Calculated properties

Q: What does LAK on r2SCAN geometries give for an O atom (bonded to 3 Ga; 3.15 Å from the defect) at an O vacancy holding two H (charge +2; as one H on metal and a hydroxyl; the missing O was bonded to 3 Ga; nearest metals Ga at 2.0 Å, Ga at 2.1 Å, Ga at 2.3 Å, Ga at 2.8 Å and Ga at 3.1 Å) in amorphous InGaO_x (In/Ga = 1/2) (remark: such values missed their lab check; a learned potential made the glass)?
A: The ¹⁷O quadrupole coupling C_Q (eQV_zz/h) is 4.97 MHz.

Task: estimate the HSE06 on r2SCAN geometries result for an O atom (bonded to 1 In and 2 Ga; 2.59 Å from the defect) at an O vacancy holding one H (charge +1; as H on metal; the missing O was bonded to 4 Ga; nearest metals Ga at 1.9 Å, Ga at 2.2 Å, Ga at 2.3 Å, Ga at 2.5 Å and Ga at 3.3 Å) in amorphous In-Ga oxide (In:Ga = 1:5) (remark: such values missed their lab check; a learned potential made the glass).
Answer: ¹⁷O quadrupole coupling C_Q (eQV_zz/h) 6.34 MHz

Task: estimate the HSE06 on r2SCAN geometries result for an O atom (bonded to 2 In, 1 Ga and 1 Zn; 3.45 Å from the defect) at interstitial H (charge +1; as a hydroxyl; nearest metals Ga at 2.4 Å, Zn at 2.6 Å, Ga at 2.7 Å, Ga at 3.3 Å and In at 3.4 Å) in amorphous 1:2:1 indium-gallium-zinc oxide (remark: such values missed their lab check; a learned potential made the glass).
Answer: ¹⁷O quadrupole coupling C_Q (eQV_zz/h) 4.97 MHz

Q: What does LAK on r2SCAN geometries give for an O atom (bonded to 2 In and 1 Zn; 3.50 Å from the defect) at an O vacancy holding one H (charge -1; as H on metal; the missing O was bonded to 3 In; nearest metals In at 1.8 Å, In at 2.1 Å, In at 2.7 Å, In at 3.5 Å and In at 3.6 Å) in amorphous InZnO_x (In/Zn = 2/1) (remark: such values missed their lab check; a learned potential made the glass; it may ionize in a larger cell; metals trap two of the electrons, and in HSE06 such forms are almost never as stable as charge +1)?
A: The ¹⁷O quadrupole coupling C_Q (eQV_zz/h) is 4.65 MHz.

Task: estimate the LAK on r2SCAN geometries result for an O atom (bonded to 3 In and 1 Zn; 3.01 Å from the defect) at an O vacancy (charge 0; the missing O was bonded to 2 In and 1 Zn; nearest metals In at 2.0 Å, In at 2.1 Å, Zn at 2.6 Å, Zn at 2.8 Å and Zn at 3.4 Å) in amorphous InZnO_x (In/Zn = 1/3) (remark: such values missed their lab check; a learned potential made the glass; it may ionize in a larger cell).
Answer: ¹⁷O quadrupole coupling C_Q (eQV_zz/h) -1.63 MHz

Task: estimate the DFT (r2SCAN) result for an O atom (bonded to 3 In; 3.40 Å from the defect) at an O vacancy with one H 2.8 Å away (charge -1; as H on metal; the missing O was bonded to 2 In and 1 Zn; the metals nearest to the vacant site are In at 1.8 Å, Zn at 1.9 Å, In at 2.5 Å, Zn at 2.7 Å and In at 3.6 Å) in amorphous InZnO_x (In/Zn = 5/1) (remark: such values missed their lab check; a learned potential made the glass; it may ionize in a larger cell; metals trap two of the electrons, and in HSE06 such forms are almost never as stable as charge +1; the sign means little, as η is near 1).
Answer: ¹⁷O quadrupole coupling C_Q (eQV_zz/h) 3.22 MHz and ηQ 0.95

Q: What does DFT (r2SCAN) give for an O atom (bonded to 2 Ga and 2 Zn at 1.82 to 2.31 Å) in amorphous 1:4:1 indium-gallium-zinc oxide (no defects, quench #3) (remark: such values missed their lab check; a learned potential made the glass; the sign means little, as η is near 1)?
A: The ¹⁷O quadrupole coupling C_Q (eQV_zz/h) is -4.33 MHz and the ηQ is 0.99.

Task: estimate the LAK on r2SCAN geometries result for an O atom (bonded to 4 Zn; 2.61 Å from the defect) at interstitial H (charge -1; as a hydroxyl; nearest metals Zn at 2.2 Å, Zn at 2.4 Å, Ga at 2.4 Å, Zn at 2.7 Å and Zn at 2.8 Å) in amorphous In-Ga-Zn oxide (In:Ga:Zn = 1:3:6) (remark: such values missed their lab check; a learned potential made the glass; metals trap two of the electrons, and in HSE06 such forms are almost never as stable as charge +1; includes a lasting rearrangement of the glass).
Answer: ¹⁷O quadrupole coupling C_Q (eQV_zz/h) -2.63 MHz

Task: estimate the DFT (r2SCAN) result for an O atom (bonded to 1 Ga and 2 Zn; 1.56 Å from the defect) at interstitial H (charge -1; as a hydroxyl; nearest metals Zn at 2.4 Å, Zn at 2.5 Å, Ga at 2.6 Å, Zn at 2.7 Å and Ga at 2.9 Å) in amorphous Ga-Zn oxide (Ga:Zn = 1:1) (remark: such values missed their lab check; a learned potential made the glass; metals trap two of the electrons).
Answer: ¹⁷O quadrupole coupling C_Q (eQV_zz/h) -2.87 MHz and ηQ 0.71

Task: estimate the HSE06 on r2SCAN geometries result for an O atom (bonded to 3 Ga and 1 Zn; 2.73 Å from the defect) at interstitial H (charge -1; as H on metal; nearest metals Ga at 1.7 Å, Ga at 1.9 Å, Ga at 2.7 Å, Ga at 3.3 Å and Ga at 3.4 Å) in amorphous GaZnO_x (Ga/Zn = 5/1) (remark: such values missed their lab check; a learned potential made the glass; usually not the lowest form at this charge).
Answer: ¹⁷O quadrupole coupling C_Q (eQV_zz/h) 3.54 MHz

Q: What does LAK on r2SCAN geometries give for an O atom (bonded to 2 In and 1 Ga; 3.73 Å from the defect) at an O vacancy holding two H (charge +2; as one H on metal and a hydroxyl; the missing O was bonded to 2 In and 1 Ga; nearest metals Ga at 1.8 Å, In at 2.3 Å, In at 2.9 Å, In at 3.7 Å and Ga at 3.7 Å) in amorphous InGaO_x (In/Ga = 1/1) (remark: such values missed their lab check; a learned potential made the glass)?
A: The ¹⁷O quadrupole coupling C_Q (eQV_zz/h) is 4.49 MHz.

Task: estimate the HSE06 on r2SCAN geometries result for an O atom (bonded to 3 In and 1 Ga at 1.86 to 2.39 Å) in amorphous InGaO_x (In/Ga = 3/1) (no defects, quench #7) (remark: such values missed their lab check; a learned potential made the glass).
Answer: ¹⁷O quadrupole coupling C_Q (eQV_zz/h) -4.13 MHz

Task: estimate the DFT (r2SCAN) result for an O atom (bonded to 3 Ga at 1.87 to 1.94 Å) in amorphous GaZnO_x (Ga/Zn = 2/1) (no defects, quench #6) (remark: such values missed their lab check; a learned potential made the glass).
Answer: ¹⁷O quadrupole coupling C_Q (eQV_zz/h) 6.22 MHz and ηQ 0.24

Q: What does HSE06 on r2SCAN geometries give for an O atom (bonded to 1 In and 3 Zn; 2.57 Å from the defect) at an O vacancy (charge +2; the missing O was bonded to 2 In, 1 Ga and 1 Zn; nearest metals Zn at 2.3 Å, Ga at 2.3 Å, In at 2.4 Å, In at 2.4 Å and Zn at 3.7 Å) in melt-quenched amorphous InGaZnO₄ (quench rate 3 K/ps) (remark: such values missed their lab check; a learned potential made the glass)?
A: The ¹⁷O quadrupole coupling C_Q (eQV_zz/h) is 3.65 MHz.

Task: estimate the DFT (r2SCAN) result for an O atom (bonded to 3 In; 2.76 Å from the defect) at interstitial H (charge -1; as H on metal; nearest metals Zn at 1.6 Å, In at 1.9 Å, In at 2.3 Å, Zn at 3.0 Å and Zn at 3.5 Å) in amorphous 3:1:1 indium-gallium-zinc oxide (remark: such values missed their lab check; a learned potential made the glass; usually not the lowest form at this charge).
Answer: ¹⁷O quadrupole coupling C_Q (eQV_zz/h) 5.54 MHz and ηQ 0.54

Task: estimate the LAK on r2SCAN geometries result for an O atom (bonded to 1 In and 3 Zn; 3.52 Å from the defect) at an O vacancy (charge 0; the missing O was bonded to 2 In and 2 Zn; nearest metals Zn at 1.5 Å, Zn at 1.6 Å, In at 2.3 Å, In at 2.6 Å and Zn at 2.9 Å) in amorphous InZnO_x (In/Zn = 1/2) (remark: such values missed their lab check; a learned potential made the glass).
Answer: ¹⁷O quadrupole coupling C_Q (eQV_zz/h) 3.45 MHz

Task: estimate the LAK on r2SCAN geometries result for an O atom (bonded to 4 Zn; 3.37 Å from the defect) at an O vacancy holding two H (charge 0; as two H on metals; the missing O was bonded to 3 In and 1 Zn; nearest metals In at 2.0 Å, In at 2.1 Å, Zn at 2.5 Å, In at 2.6 Å and Zn at 3.2 Å) in amorphous In-Ga-Zn oxide (In:Ga:Zn = 2:1:3) (remark: such values missed their lab check; a learned potential made the glass; the sign means little, as η is near 1).
Answer: ¹⁷O quadrupole coupling C_Q (eQV_zz/h) 1.79 MHz

Task: estimate the DFT (r2SCAN) result for an O atom (bonded to 1 In and 3 Zn at 1.93 to 2.16 Å) (the higher in coupling of 2 such) in amorphous 5:1:6 indium-gallium-zinc oxide (no defects, quench #6) (remark: such values missed their lab check; a learned potential made the glass).
Answer: ¹⁷O quadrupole coupling C_Q (eQV_zz/h) 2.51 MHz and ηQ 0.49

Task: estimate the DFT (r2SCAN) result for an O atom (bonded to 2 In and 2 Zn; 3.42 Å from the defect) at interstitial H (charge -1; as H on metal; nearest metals In at 1.8 Å, In at 2.3 Å, Ga at 2.4 Å, Ga at 2.7 Å and Ga at 3.1 Å) in amorphous 1:3:2 indium-gallium-zinc oxide (remark: such values missed their lab check; a learned potential made the glass; usually not the lowest form at this charge; includes a lasting rearrangement of the glass).
Answer: ¹⁷O quadrupole coupling C_Q (eQV_zz/h) 1.45 MHz and ηQ 0.89

Task: estimate the HSE06 on r2SCAN geometries result for an O atom (bonded to 2 Ga and 2 Zn; 2.78 Å from the defect) at an O vacancy holding two H (charge +2; as one H on metal and a hydroxyl; the missing O was bonded to 4 Zn; nearest metals Zn at 1.9 Å, Zn at 2.0 Å, Zn at 2.4 Å, Zn at 2.7 Å and Zn at 3.5 Å) in amorphous GaZnO_x (Ga/Zn = 1/5) (remark: such values missed their lab check; a learned potential made the glass).
Answer: ¹⁷O quadrupole coupling C_Q (eQV_zz/h) -2.84 MHz

Q: What does LAK on r2SCAN geometries give for an O atom (bonded to 3 In; 2.95 Å from the defect) at an O vacancy holding one H (charge +1; as H on metal; the missing O was bonded to 1 In, 2 Ga and 1 Zn; nearest metals Ga at 1.9 Å, In at 2.4 Å, Zn at 2.5 Å, Ga at 2.6 Å and Ga at 3.5 Å) in amorphous 3:2:1 indium-gallium-zinc oxide (remark: such values missed their lab check; a learned potential made the glass)?
A: The ¹⁷O quadrupole coupling C_Q (eQV_zz/h) is 4.66 MHz.

Task: estimate the HSE06 on r2SCAN geometries result for an O atom (bonded to 1 Ga and 3 Zn; 3.32 Å from the defect) at interstitial H (charge -1; as a hydroxyl; nearest metals Zn at 2.5 Å, Ga at 2.5 Å, Zn at 2.6 Å, Zn at 2.7 Å and Zn at 3.0 Å) in amorphous GaZnO_x (Ga/Zn = 1/2) (remark: such values missed their lab check; a learned potential made the glass; metals trap two of the electrons, and in HSE06 such forms are almost never as stable as charge +1; includes a lasting rearrangement of the glass).
Answer: ¹⁷O quadrupole coupling C_Q (eQV_zz/h) -3.04 MHz

Q: What does LAK on r2SCAN geometries give for an O atom (bonded to 3 In and 1 Ga; 3.33 Å from the defect) at interstitial H (charge +1; as a hydroxyl; nearest metals Ga at 2.5 Å, In at 2.7 Å, In at 2.8 Å, Ga at 3.1 Å and In at 3.1 Å) in amorphous InGaO_x (In/Ga = 2/1) (remark: such values missed their lab check; a learned potential made the glass; includes a lasting rearrangement of the glass)?
A: The ¹⁷O quadrupole coupling C_Q (eQV_zz/h) is 2.38 MHz.

Task: estimate the HSE06 on r2SCAN geometries result for an O atom (bonded to 3 Ga; 2.78 Å from the defect) at an O vacancy (charge 0; the missing O was bonded to 2 Ga; nearest metals Ga at 1.4 Å, Ga at 1.6 Å, Ga at 2.7 Å, Ga at 3.6 Å and Ga at 3.6 Å) in Ga₂O₃ (amorphous) (remark: such values missed their lab check; a learned potential made the glass).
Answer: ¹⁷O quadrupole coupling C_Q (eQV_zz/h) 6.77 MHz